Calculated properties

Compound, System, Theory, Remark, Result
clean monoclinic ZrO2(-111) surface, "surface O atom (bonded to H and 2 Zr; 0.1 Å above the adsorbate-free surface's top heavy atom) beside reacted acetylacetone (enol) (split into C5H7O2 (on Zr) and H (on O)), adsorbed at a surface density of 0.75 × 10¹⁴ per cm²", HSE06 ΔSCF on r2SCAN+rVV10 geometries, "its lab check passed, but had no case like this; other products may be lower", "core-level O 1s binding energy (from the vacuum level of the adsorbate-free surface, calibrated to one measured line) 536.66 eV; core-level O 1s binding-energy shift (relative to the substrate's own line) 1.48 eV"
amorphous SiO2 with 4.1 OH per nm², "surface O atom (bonded to Si, and to Ga of the adsorbate; 0.4 Å below the adsorbate-free surface's top heavy atom) beside the adsorbed product of the step O-H* + (O)2GaEt* → (O)3Ga* + C2H6 (earlier: GaEt3 binds at O-H and loses Et as C2H6, then the grafted group loses Et as C2H6 to another O-H), coverage 0.69 per nm²", PBEsol ΔSCF on r2SCAN+rVV10 geometries, "its lab check passed, but had no case like this; one small patch, and a learned potential made the glass; the surface is metastable, as it has a lower form; the product may have lower forms", "core-level O 1s binding energy (from the vacuum level of the adsorbate-free surface, calibrated to one measured line) 537.33 eV; core-level O 1s binding-energy shift (relative to the substrate's own line) -0.84 eV"
amorphous InGaZnO4 with 6.9 OH per nm², "surface O atom (bonded to Ga and In, and to Zr of the adsorbate; 0.4 Å below the adsorbate-free surface's top heavy atom) beside reacted Zr(NMe2)4 (turned into C8H25N4Zr (with H from the slab, on Ga and O)), coverage 0.86 per nm²", PBEsol ΔSCF on r2SCAN+rVV10 geometries, "its lab check passed, but had no case like this; one small patch, and a learned potential made the glass; the surface is metastable, as it has a lower form; other products may be lower", "core-level O 1s binding energy (from the vacuum level of the adsorbate-free surface, calibrated to one measured line) 534.63 eV; core-level O 1s binding-energy shift (relative to the substrate's own line) -0.01 eV"
clean CoSi2(111) surface with Si–Co–Si trilayer termination, "O atom (bonded to C, and to Si of the surface) of intact adsorbed acetic acid, adsorbed at a surface density of 0.91 × 10¹⁴ per cm²", RPBE ΔSCF on r2SCAN+rVV10 geometries, "its lab check passed, but had no case like this; at best metastable, as a reacted form is lower", "core-level O 1s binding energy (from the Fermi level, calibrated to one measured line) 532.97 eV"
(0001)-oriented α-Al2O3 with its surface hydroxylated to 15.3 bridging OH per nm², "surface O atom (bonded to H and 2 Al, and to Ru of the adsorbate; donating 2 H bonds to O; 0.1 Å above the adsorbate-free surface's top heavy atom) beside the adsorbed product of the step Ru(chd)(CO)3 → Ru(chd)(CO)2* + CO (chd = 1,3-cyclohexadiene), adsorbed at a surface density of 0.73 × 10¹⁴ per cm²", PBEsol ΔSCF on r2SCAN+rVV10 geometries, "its lab check passed, but had no case like this; the product may have lower forms", "core-level O 1s binding energy (from the vacuum level of the adsorbate-free surface, calibrated to one measured line) 535.64 eV; core-level O 1s binding-energy shift (relative to the substrate's own line) 1.30 eV"
GaAs(110) (clean surface), "O atom (bonded to C, and to Ga of the surface) of intact adsorbed acetic acid, adsorbed at a surface density of 0.74 × 10¹⁴ per cm²", r2SCAN ΔSCF on r2SCAN+rVV10 geometries, "its lab check passed, but had no case like this; less sure, as electrons probably drifted into a level that the hole pulls down", "core-level O 1s binding energy (from the vacuum level of the adsorbate-free surface, calibrated to one measured line) 537.90 eV"
clean monoclinic HfO2(-111) surface, "surface O atom (bonded to 2 Hf, and to Zn of the adsorbate; level with the adsorbate-free surface's top heavy atom) beside intact adsorbed ZnEt2, adsorbed at a surface density of 0.76 × 10¹⁴ per cm²", PBEsol ΔSCF on r2SCAN+rVV10 geometries, "its lab check passed, but had no case like this", "core-level O 1s binding energy (from the vacuum level of the adsorbate-free surface, calibrated to one measured line) 534.80 eV; core-level O 1s binding-energy shift (relative to the substrate's own line) -0.85 eV"
Co(0001) (clean surface), "O atom (bonded to H and C) of intact adsorbed HCOOH, adsorbed at a surface density of 1.19 × 10¹⁴ per cm²", PBEsol ΔSCF on r2SCAN+rVV10 geometries, -, "core-level O 1s binding energy (from the Fermi level, calibrated to one measured line) 533.29 eV"
0.25 ML O(fcc)/Ir(111)-(2×2), "surface O atom (bonded to C of the adsorbate; 1.9 Å above the adsorbate-free surface's top heavy atom) beside reacted CF (split into CO (with O from the slab, on Ir) and F (on Ir)), adsorbed at a surface density of 0.98 × 10¹⁴ per cm²", RPBE ΔSCF on r2SCAN+rVV10 geometries, "its lab check passed, but had no case like this; other products may be lower", "core-level O 1s binding energy (from the Fermi level, calibrated to one measured line) 531.98 eV"
"Si(110), with one H on each top Si atom", "O atom (in C2H5O2; bonded to H and C) of reacted acetic acid (turned into C2H5O2 (with H from the slab, on Si)), coverage 0.80 per nm²", PBEsol ΔSCF on r2SCAN+rVV10 geometries, other products may be lower, "core-level O 1s binding energy (from the vacuum level of the adsorbate-free surface, calibrated to one measured line) 537.59 eV"
TiN(111)–orthorhombic Hf0.5Zr0.5O2–TiN(111) sandwich structure with its oxygen content raised by 5.6 atoms/nm², O atom (bonded to 2 Zr at 2.10 to 2.43 Å and 2 Hf at 2.13 to 2.33 Å; 4.0 Å into the orthorhombic Hf0.5Zr0.5O2 from the electrode's outer plane that the polarization points away from) in a stack, LAK ΔSCF on r2SCAN geometries, atoms' shifts narrowly missed their lab check; one small model of the interface; the oxide has a head-to-head domain wall; the oxide's binding energies are probably too high, "core-level O 1s binding energy (from the Fermi level, calibrated to one measured line) 531.58 eV"
Ru(0001) (clean surface), "O atom (bonded to S, and to Ru of the surface; one of 2 alike) of intact adsorbed MeSO3H, adsorbed at a surface density of 0.99 × 10¹⁴ per cm²", r2SCAN ΔSCF on r2SCAN+rVV10 geometries, "its lab check passed, but had no case like this; at best metastable, as a reacted form is lower", "core-level O 1s binding energy (from the Fermi level, calibrated to one measured line) 532.82 eV"
bare TiN(100), "O atom (bonded to C; 5.3 Å above the adsorbate-free surface's top heavy atom) of intact adsorbed Mo(CO)6, coverage 0.86 per nm²", r2SCAN ΔSCF on r2SCAN+rVV10 geometries, "its lab check passed, but had no case like this; a charge-transfer final state, so the main line may lie higher", "core-level O 1s binding energy (from the Fermi level, calibrated to one measured line) 533.68 eV"
β-Si3N4 (0001) with surface densities of 6.0 nm⁻² for NH2 and 6.0 nm⁻² for NH, "O atom (in C6H15O3Si; bonded to C and Si; accepting an H bond from N; one of 3 alike) of the adsorbed product of the step N-H* + Si(OEt)4 → N-Si(OEt)3* + EtOH, adsorbed at a surface density of 0.67 × 10¹⁴ per cm²", HSE06 ΔSCF on r2SCAN+rVV10 geometries, "its lab check passed, but had no case like this; the product may have lower forms", "core-level O 1s binding energy (from the vacuum level of the adsorbate-free surface, calibrated to one measured line) 536.31 eV"
Mo(110)-(2×1) with 0.5 ML of O in threefold hollow sites, "O atom (bonded to C, and to 2 Mo of the surface) of intact adsorbed butanal, adsorbed at a surface density of 0.89 × 10¹⁴ per cm²", r2SCAN ΔSCF on r2SCAN+rVV10 geometries, "its lab check passed, but had no case like this", "core-level O 1s binding energy (from the Fermi level, calibrated to one measured line) 531.11 eV"
hydroxylated (0001) surface of hexagonal La2O3 with 10.0 OH groups per nm², "O atom (in CH3O3S; bonded to S; accepting an H bond from O) of the adsorbed product of the step OH* + MeSO3H → O3SMe* + H2O, adsorbed at a surface density of 0.83 × 10¹⁴ per cm²", r2SCAN ΔSCF on r2SCAN+rVV10 geometries, "its lab check passed, but had no case like this; one of several forms of this termination; the surface is metastable, as it has a lower form; the product may have lower forms; a little less sure, as it converged slowly", "core-level O 1s binding energy (from the vacuum level of the adsorbate-free surface, calibrated to one measured line) 536.11 eV"
MgO(100) (clean surface), "O atom (bonded to 2 H, and to Mg of the surface; donating an H bond to O) of intact adsorbed H2O, adsorbed at a surface density of 0.71 × 10¹⁴ per cm²", HSE06 ΔSCF on r2SCAN+rVV10 geometries, -, "core-level O 1s binding energy (from the vacuum level of the adsorbate-free surface, calibrated to one measured line) 537.89 eV; core-level O 1s binding-energy shift (relative to the substrate's own line) 4.19 eV"